Crystal; Symmetry; Case; Functional; Remark; Result
Ta4C3N; Pm-3m; (100)-oriented surface; r2SCAN meta-GGA; on the TaC side of (100), N next to Ta, H to C; adsorption energy ΔE_ads of NH3 dissociated into neighboring fragments, calculated with r2SCAN -0.29 eV
ZrFeSi; Pnma; (102)-oriented surface; r2SCAN meta-GGA; -; surface formation energy 2.42 J m-2
Y2TeSe2; Immm; -; r²SCAN+rVV10; -; V/N 31.6 Å3/atom
Sc23Al40SbO96; C222; -; r2SCAN meta-GGA; -; ΔH_f -3.44 eV per atom
Ti4TaGe3; I4/mcm; (111)-oriented surface; r2SCAN meta-GGA; -; surface formation energy 2.01 J m-2
Cu2BeSiTe4; I-42m; no spin; r2SCAN meta-GGA; -; computed lowest direct bandgap 0.53 eV
Hg3Se2S; Imm2; -; r²SCAN+rVV10; -; V/N 27.8 Å3/atom
Pb2SeS; R-3m; -; r²SCAN+rVV10; -; ΔH_f -0.67 eV per atom
ZnGaAlO4; Cmcm; (112)-oriented surface; r2SCAN meta-GGA; -; surface formation energy 1.18 J m-2
RaY2O2; I4/mmm; (103)-oriented surface; r²SCAN+rVV10; -; surface formation energy 0.70 J m-2
Mn3MoS6; P-1; (-213)-oriented surface; r2SCAN meta-GGA; on (−213), next to Mn and S; "H2 dissociation barrier starting from the gas-phase molecule at the r2SCAN level 0.764 eV; adsorption energy ΔE_ads of H2 dissociated into neighboring fragments, calculated with r2SCAN 0.53 eV; TS energy for H2 bond scission calculated with the r2SCAN meta-GGA 0.76 eV"
Nb10Ge7; P-31m; -; r2SCAN meta-GGA; -; "mass density 8.39 g/cm^3; ΔE vs. competing phases 8 meV atom⁻¹; crystal binding energy relative to isolated atoms 5.90 eV per atom; N(E_F) 0.57 per eV per atom"
KPt4Ge2; P42/mnm; (100)-oriented surface; r²SCAN+rVV10; -; surface formation energy 1.13 J m-2
CuV2Te4; Pm; -; r2SCAN meta-GGA; -; incompressibility 51 GPa
ordered Mg0.75Cd0.25S; Cmmm; -; HSE06 hybrid DFT; -; "computed lowest direct bandgap 2.75 eV; computed energy gap including spin-orbit interaction 2.68 eV"
doubly ordered perovskite NaNdMnWO6; -; -; r²SCAN+U; 4f moments left out; "maximum local magnetic moment 4.16 μB; volume magnetization μ_0M 0.00 T; min(E_non-FM) − E_FM -4.9 meV per magnetic atom"
C6O10N10F2; P21/c; (10-2)-oriented surface; r²SCAN+rVV10; -; surface formation energy 0.11 J m-2
Cu2AlBS4; I-4; -; r²SCAN+rVV10; -; "mass density 3.81 g/cm^3; ΔE vs. competing phases 12 meV atom⁻¹; crystal binding energy relative to isolated atoms 4.52 eV per atom"
ScNi5; P6/mmm; -; r²SCAN, with the LDA for the positron; -; lifetime of delocalized positrons in the perfect lattice 119.3 ps
ordered Hf0.25Ti0.75; P6/mmm; (10-11)-oriented surface; r²SCAN+rVV10; -; electron work function 3.73 eV
CdGa4Sb4S; R3m; -; r2SCAN meta-GGA; -; "mass density 5.36 g/cm^3; ΔE vs. competing phases 8 meV atom⁻¹; crystal binding energy relative to isolated atoms 2.89 eV per atom"
Fe4Al3Si; Im-3m; no spin; r2SCAN meta-GGA; -; V/N 11.1 Å3/atom
Ag2HgSiTe3Se; Cm; neutral vacancy on the Se sublattice (VSe); r²SCAN+rVV10; -; change in total supercell magnetisation on introducing a vacancy 0.00 μB
Hf2ReAg; Fm-3m; -; r2SCAN meta-GGA; -; "mass density 14.76 g/cm^3; ΔE vs. competing phases 60 meV atom⁻¹; crystal binding energy relative to isolated atoms 5.98 eV per atom; N(E_F) 0.61 per eV per atom"
PtB; R-3m; (0001) surface, slab: large; RPBE; -; E_ads of OH (RPBE) -0.02 eV
Ni5RhIn3Sn3; Pmm2; -; r2SCAN meta-GGA; -; "mass density 8.71 g/cm^3; ΔE vs. competing phases 33 meV atom⁻¹; crystal binding energy relative to isolated atoms 4.04 eV per atom; N(E_F) 0.52 per eV per atom"
CaSnGeO5; C2/c; -; HSE06 hybrid DFT; -; "computed lowest direct bandgap 4.54 eV; mass density 5.01 g/cm^3; ΔE vs. competing phases -16 meV atom⁻¹"
GaHf3N2; P63/mmc; (10-10)-oriented surface; r2SCAN meta-GGA; on (10−10), next to Ga and Hf; "N2 dissociation barrier starting from the gas-phase molecule at the r2SCAN level 0.72 eV; adsorption energy ΔE_ads of N2 dissociated into neighboring fragments, calculated with r2SCAN -2.87 eV"
CaFe4B4; P42/n; (110)-oriented surface; r2SCAN meta-GGA; -; electron work function 2.70 eV
TiGe2O6; C2/c; -; r²SCAN+rVV10; -; "mass density 4.20 g/cm^3; ΔE vs. competing phases 83 meV atom⁻¹; crystal binding energy relative to isolated atoms 5.66 eV per atom"
BaAlH5; Pna21; -; HSE06 hybrid DFT; -; computed bandgap energy 3.65 eV
Sn2As2Te5; P-3m1; -; optB86b-vdW; -; V/N 29.6 Å3/atom